Simulation summary

formula	space group	case	functional	remark	result	experiment
TiSiO4	Cmmm	-0.8% biaxial strain in the (001) plane	rigid-ion Morse (force field)	-	ΔE vs. the undeformed cell 1.718 meV per atom; half-trace of the in-plane stress tensor (compression negative) -3.732 GPa	-
Cu2InAlTe4	I-4, tetragonal	-	PBE+D3	-	average volume per atom 28.9 Å³/atom	-
ScMn2AlAs	I4mm, tetragonal	-	SevenNet-0 (machine-learned potential)	without LO-TO splitting	top zone-centre optical mode 342 1/cm	-
RuRh	C2/m, monoclinic	-	DFT-LDA	doubtful: it includes the strain energy of another functional's geometry	formation energy from the elements 0.08 eV per atom	-
PtAl	R-3m, rhombohedral	-	r2SCAN meta-GGA	-	formation energy from the elements -0.84 eV per atom	PtAl (P213): formation enthalpy = -47.95 kcal/mol (298 K)
Al4As3Sb	Cm, monoclinic	-	r²SCAN+D4	-	effective mass of electrons 0.25 m_0	-
SrHgPCl	Pmm2	-	MACE-MPA-0 (machine-learned potential)	-	average volume per atom 30.2 Å³/atom	-
PtAu	P-6m2, hexagonal	-	DFT (PBE)	-	longitudinal wave velocity of the polycrystalline aggregate 3.593 km s⁻¹; v_t (polycrystal) 1.554 km s⁻¹; Θ_D (elastic) 203.8 K	-